{"formula": "gaseous RhCp(vtms)", "case": "name: (cyclopentadienyl)(vinyltrimethylsilane)rhodium", "xc": "ωB97M-V without VV10//ωB97X-D3(BJ)", "remark": "not checked against measurements", "orientationally averaged static electronic polarizability [Å³]": 25.7}
{"formula": "product complex for the gas-phase ligand-exchange reaction TiHBr3 + AlH3 → TiH2Br2 + AlH2Br", "case": "spin multiplicity 1", "xc": "ωB97X-D3(BJ)", "r_Al–Br (bond formed during the reaction) [Å]": 2.25, "Mayer bond order of the Al–Br bond formed in the reaction": 1.17}